Task: estimate the DFT (PBEsol) result for Cl at the Σ5 symmetric tilt grain boundary on the (310) plane with [001] tilt axis in fcc Rh (one solute atom per 0.91 nm²) (remark: only its sign in r2SCAN was checked against measurements).
Answer: Rice-Wang strengthening energy per solute atom (positive = strengthening, negative = embrittling), solute left at its as-cleaved site -3.62 eV

Task: estimate the r2SCAN meta-GGA result for Ta at the (10-13)[1-210] symmetric tilt grain boundary in hcp Ru (one solute atom per 0.67 nm²) (remark: only its sign was checked against measurements; the host has moments that may be an artifact).
Answer: Rice-Wang embrittlement energy per solute atom, signed negative for embrittlers and positive for cohesion enhancers, solute at its lowest-energy site on either fracture surface 0.21 eV and W_sep(segregated) − W_sep(clean), solute at the lowest-energy site on either fracture surface 0.05 J/m^2

Task: estimate the r2SCAN meta-GGA result for P-for-Ru substitution at the CSL interface of RuAl(110) and WC-type TaN(0001) (Ta-terminated) (one solute atom per 1.51 nm², matched at 6:10 surface cells, rotated by 24.7°, TaN strained by 1.6% and -0.5%) (remark: this method missed its lab check; an idealized interface, with no sites tried inside the TaN; a lower, rearranged form isn't counted; its electronic state is unsure; the host has moments that may be an artifact; the conductor would break within itself first).
Answer: Rice-Wang embrittlement energy per solute atom, signed negative for embrittlers and positive for cohesion enhancers, solute ending up on the RuAl fracture surface -1.27 eV and change in ideal work of separation per unit area on solute segregation, solute remaining on the RuAl surface -0.13 J/m^2

Task: estimate the RPBE result for Mo-site S at the symmetric tilt grain boundary with (103) boundary plane and [010] tilt axis in C11b MoSi₂ (one solute atom per 0.99 nm²) (remark: not checked against measurements).
Answer: Rice-Wang embrittlement energy per solute atom, signed negative for embrittlers and positive for cohesion enhancers, solute at its lowest-energy site on either fracture surface -4.92 eV